Computed values

With r²SCAN, we obtain for an In atom (bonded to 6 O; 3.94 Å from the defect) at an O vacancy holding one H (charge +1; as H on metal; the missing O was bonded to 3 In and 1 Zn; nearest metals Zn at 2.0 Å, In at 2.1 Å, In at 2.2 Å, In at 2.8 Å and In at 3.5 Å) in a-InZnO (In:Zn = 2:1) (remark: not checked against measurements; a learned potential made the glass; without the cell's charged background, about 0.2 eV higher per unit of positive charge; with the core hole its sign may differ) an initial-state ΔBE(In 1s) vs. the In mean in the defect-free film of -0.17 eV and an initial-state ΔBE(In 1s) vs. the same atom without the defect of 0.02 eV. With r²SCAN, we obtain for an In atom (bonded to 6 O; 2.82 Å from the defect) at interstitial H (charge -1; as a hydroxyl; nearest metals Zn at 2.2 Å, In at 2.3 Å, In at 2.6 Å, In at 2.8 Å and In at 3.4 Å) in amorphous In-Zn oxide (In:Zn = 5:1) (remark: not checked against measurements; a learned potential made the glass; it may ionize in a larger cell; metals trap two of the electrons, and in HSE06 such forms are almost never as stable as charge +1; without the cell's charged background, about 0.2 eV higher per unit of positive charge; with the core hole its sign may differ) an initial-state ΔBE(In 1s) vs. the In mean in the defect-free film of -0.02 eV and an initial-state ΔBE(In 1s) vs. the same atom without the defect of 0.00 eV.